Calculations on the 12 In atoms in amorphous In-Ga mixed oxide with a molar In-to-Ga ratio of 1:5 (defect-free quenched configuration #8) with r2SCAN (remark: not checked against measurements; a learned potential made the glass) yield a mean initial-state ΔEB(In 1s) for the 5 sites with In–O coordination number 5 (zero at the mean of all In sites) of 0.12 eV and a mean initial-state ΔEB(In 1s) for the 6 sites with In–O coordination number 6 (zero at the mean of all In sites) of -0.16 eV. With r2SCAN, we obtain for the 30 In atoms in amorphous mixed oxide of indium, gallium and zinc in the atomic proportions 5:1:6 (defect-free quenched configuration #5) (remark: not checked against measurements; a learned potential made the glass) a mean initial-state ΔEB(In 1s) for the 19 sites with In–O coordination number 5 (zero at the mean of all In sites) of 0.04 eV and a mean initial-state ΔEB(In 1s) for the 10 sites with In–O coordination number 6 (zero at the mean of all In sites) of -0.06 eV. With r2SCAN, we obtain for the 48 In atoms in amorphous In-Ga mixed oxide with a molar In-to-Ga ratio of 2:1 (defect-free quenched configuration #3) (remark: not checked against measurements; a learned potential made the glass) a mean initial-state ΔEB(In 1s) for the 17 sites with In–O coordination number 5 (zero at the mean of all In sites) of 0.09 eV and a mean initial-state ΔEB(In 1s) for the 30 sites with In–O coordination number 6 (zero at the mean of all In sites) of -0.05 eV.